Calculated properties

When CsScMo2O8 (P-3m1) is calculated with r²SCAN, the mean on site force constant (Cs) is 28 N/m, the mean on site force constant (Sc) is 235 N/m, the mean on site force constant (Mo) is 996 N/m and the mean on site force constant (O) is 259 N/m.
We ran r²SCAN+U on Ba3Cr2WO9 (P63/mmc) and found that its mean on site force constant (Ba) is 112 N/m, its mean on site force constant (Cr) is 344 N/m, its mean on site force constant (W) is 614 N/m and its mean on site force constant (O) is 198 N/m.
We ran r²SCAN on TlClO3 (R3m) and found that its mean on site force constant (Tl) is 24 N/m, its mean on site force constant (Cl) is 762 N/m and its mean on site force constant (O) is 252 N/m.
We ran r²SCAN on LaPdGe2 (Cmcm) and found that its mean on site force constant (La) is 85 N/m, its mean on site force constant (Pd) is 128 N/m and its mean on site force constant (Ge) is 109 N/m.
We ran r²SCAN+rVV10 on PNF2 (Cmc21) and found that its mean on site force constant (P) is 1004 N/m, its mean on site force constant (N) is 567 N/m and its mean on site force constant (F) is 250 N/m.
We ran r²SCAN on BaSr3Ge2 (Pmc21) and found that its mean on site force constant (Ba) is 45 N/m, its mean on site force constant (Sr) is 55 N/m and its mean on site force constant (Ge) is 55 N/m.
We ran r²SCAN+rVV10 on AgCrTe2 (R3m) and found that its mean on site force constant (Ag) is 48 N/m, its mean on site force constant (Cr) is 128 N/m and its mean on site force constant (Te) is 112 N/m.
We ran r²SCAN+rVV10 on Ra2H2Te (I4/mmm) and found that its mean on site force constant (Ra) is 66 N/m, its mean on site force constant (H) is 34 N/m and its mean on site force constant (Te) is 47 N/m.
We ran r²SCAN on valentinite (Sb2O3) and found that its mean on site force constant (Sb) is 292 N/m and its mean on site force constant (O) is 195 N/m.
When Cu3GeO4 (Pmn21) is calculated with r²SCAN, the mean on site force constant (Cu) is 108 N/m, the mean on site force constant (Ge) is 503 N/m and the mean on site force constant (O) is 209 N/m.
We ran r²SCAN on Si2BP (I-42d) and found that its mean on site force constant (Si) is 260 N/m, its mean on site force constant (B) is 278 N/m and its mean on site force constant (P) is 253 N/m.
When Ho2O3 (C2/m) is calculated with r²SCAN, the mean on site force constant (Ho) is 259 N/m and the mean on site force constant (O) is 175 N/m.
When Sr3CaMn2O5S2 (I-4m2) is calculated with r²SCAN, the mean on site force constant (Sr) is 108 N/m, the mean on site force constant (Ca) is 108 N/m, the mean on site force constant (Mn) is 295 N/m, the mean on site force constant (O) is 162 N/m and the mean on site force constant (S) is 84 N/m.
When Mn5Ga6 (C2/m) is calculated with r²SCAN, the mean on site force constant (Mn) is 111 N/m and the mean on site force constant (Ga) is 101 N/m.
We ran r²SCAN on AgNO3 (R3c) and found that its mean on site force constant (Ag) is 48 N/m, its mean on site force constant (N) is 876 N/m and its mean on site force constant (O) is 356 N/m.
We ran r²SCAN+rVV10 on ScPoBr (Pmmn) and found that its mean on site force constant (Sc) is 95 N/m, its mean on site force constant (Po) is 88 N/m and its mean on site force constant (Br) is 58 N/m.
We ran r²SCAN on LaTeF (P63/mmc) and found that its mean on site force constant (La) is 113 N/m, its mean on site force constant (Te) is 79 N/m and its mean on site force constant (F) is 66 N/m.
We ran r²SCAN on Sr3Al3NbSi2O14 (P321) and found that its mean on site force constant (Sr) is 112 N/m, its mean on site force constant (Al) is 419 N/m, its mean on site force constant (Nb) is 495 N/m, its mean on site force constant (Si) is 756 N/m and its mean on site force constant (O) is 283 N/m.
When AgSb5O13 (Cmcm) is calculated with r²SCAN, the mean on site force constant (Ag) is 27 N/m, the mean on site force constant (Sb) is 573 N/m and the mean on site force constant (O) is 251 N/m.
When Y3GaS6 (Cmc21) is calculated with r²SCAN, the mean on site force constant (Y) is 129 N/m, the mean on site force constant (Ga) is 182 N/m and the mean on site force constant (S) is 121 N/m.
When LiAgGa2Te4 (I-4) is calculated with r²SCAN+rVV10, the mean on site force constant (Li) is 42 N/m, the mean on site force constant (Ag) is 52 N/m, the mean on site force constant (Ga) is 127 N/m and the mean on site force constant (Te) is 113 N/m.
When BaGaTaO5 (C2/c) is calculated with r²SCAN, the mean on site force constant (Ba) is 134 N/m, the mean on site force constant (Ga) is 334 N/m, the mean on site force constant (Ta) is 478 N/m and the mean on site force constant (O) is 216 N/m.
We ran r²SCAN+U+rVV10 on MnC4H4O4·4H2O (P-1) and found that its mean on site force constant (Mn) is 151 N/m, its mean on site force constant (H) is 243 N/m, its mean on site force constant (C) is 846 N/m and its mean on site force constant (O) is 476 N/m.
We ran r²SCAN+U on NiMnO2F2 (P2/c) and found that its mean on site force constant (Ni) is 210 N/m, its mean on site force constant (Mn) is 484 N/m, its mean on site force constant (O) is 270 N/m and its mean on site force constant (F) is 125 N/m.
We ran r²SCAN on V2O5 (Cc) and found that its mean on site force constant (V) is 652 N/m and its mean on site force constant (O) is 254 N/m.
We ran r²SCAN+U on ZnVSF5 (P-1) and found that its mean on site force constant (Zn) is 150 N/m, its mean on site force constant (V) is 460 N/m, its mean on site force constant (S) is 168 N/m and its mean on site force constant (F) is 126 N/m.
We ran r²SCAN on Ba6Re2ON6 (R-3) and found that its mean on site force constant (Ba) is 70 N/m, its mean on site force constant (Re) is 511 N/m, its mean on site force constant (O) is 56 N/m and its mean on site force constant (N) is 180 N/m.
When ZnInGaO4 (R3m) is calculated with r²SCAN, the mean on site force constant (Zn) is 169 N/m, the mean on site force constant (In) is 265 N/m, the mean on site force constant (Ga) is 307 N/m and the mean on site force constant (O) is 210 N/m.
We ran r²SCAN on PdAlCr4S8 (I-4m2) and found that its mean on site force constant (Pd) is 114 N/m, its mean on site force constant (Al) is 167 N/m, its mean on site force constant (Cr) is 185 N/m and its mean on site force constant (S) is 163 N/m.
We ran r²SCAN+rVV10 on Sr5Ca3Te8 (R-3m) and found that its mean on site force constant (Sr) is 68 N/m, its mean on site force constant (Ca) is 56 N/m and its mean on site force constant (Te) is 69 N/m.
We ran r²SCAN on NaHoGeO4 (Pnma) and found that its mean on site force constant (Na) is 62 N/m, its mean on site force constant (Ho) is 248 N/m, its mean on site force constant (Ge) is 594 N/m and its mean on site force constant (O) is 232 N/m.
When MnAlIrO6 (P-31c) is calculated with r²SCAN+U, the mean on site force constant (Mn) is 268 N/m, the mean on site force constant (Al) is 279 N/m, the mean on site force constant (Ir) is 697 N/m and the mean on site force constant (O) is 232 N/m.